With DFT (PBEsol), we obtain for Rb2BaZn2S4 [#12] an average of the 10 shortest interatomic distances from the Ba site of 3.305 Å.